Simulation summary

| formula | case | theory | remark | result |
|---|---|---|---|---|
| amorphous Ga-Zn oxide (Ga:Zn = 5:1) | Ga atom (bonded to 5 O; 2.18 Å from the defect) at an O vacancy holding one H (charge +1; as H on metal; the missing O was bonded to 2 Ga and 1 Zn; nearest metals Ga at 1.8 Å, Ga at 2.2 Å, Zn at 2.4 Å, Ga at 2.9 Å and Ga at 3.1 Å) | HSE06 on r²SCAN geometries | such values missed their lab check; a learned potential made the glass | quadrupole interaction constant C_Q of the ⁷¹Ga nucleus 25.6 MHz |
| amorphous Ga-Zn oxide (Ga:Zn = 2:1) | Ga atom (bonded to 4 O; 3.98 Å from the defect) at an O vacancy holding one H (charge +1; as H on metal; the missing O was bonded to 2 Ga and 2 Zn; nearest metals Ga at 2.2 Å, Zn at 2.4 Å, Ga at 2.4 Å, Zn at 2.6 Å and Ga at 3.5 Å) | LAK on r²SCAN geometries | such values missed their lab check; a learned potential made the glass; the sign means little, as η is near 1 | quadrupole interaction constant C_Q of the ⁷¹Ga nucleus 18.1 MHz |
| a-InGaZnO (In:Ga:Zn = 1:4:1) | Ga atom (with a share of the trapped electrons; neighbours O at 1.92, 1.96 and 1.98 Å; nearest metal In at 2.78 Å; 1.61 Å from the defect) at an O vacancy (charge 0; the missing O was bonded to 3 In and 1 Ga; nearest metals Ga at 1.6 Å, In at 1.8 Å, In at 2.6 Å, In at 2.7 Å and Ga at 3.2 Å) | HSE06 on r²SCAN geometries | such values missed their lab check; a learned potential made the glass | quadrupole interaction constant C_Q of the ⁷¹Ga nucleus -20.6 MHz; η_Q 0.35 |
| amorphous In-Ga oxide (In:Ga = 1:5) | Ga atom (with a share of the trapped electrons; neighbours O at 1.93, 1.98 and 1.98 Å; nearest metal In at 2.66 Å; 1.83 Å from the defect) at an O vacancy (charge 0; the missing O was bonded to 1 In and 2 Ga; nearest metals In at 1.8 Å, Ga at 1.8 Å, Ga at 3.0 Å, Ga at 3.1 Å and Ga at 3.5 Å) | r²SCAN | such values missed their lab check; a learned potential made the glass; the sign means little, as η is near 1 | quadrupole interaction constant C_Q of the ⁷¹Ga nucleus 23.6 MHz; η_Q 0.98 |
| amorphous InGaO_x (In/Ga = 1/2) | Ga atom (bonded to 5 O; 3.81 Å from the defect) at an O vacancy (charge +2; the missing O was bonded to 3 Ga; nearest metals Ga at 1.8 Å, Ga at 2.1 Å, Ga at 2.8 Å, In at 3.1 Å and Ga at 3.5 Å) | LAK on r²SCAN geometries | such values missed their lab check; a learned potential made the glass | quadrupole interaction constant C_Q of the ⁷¹Ga nucleus -10.2 MHz |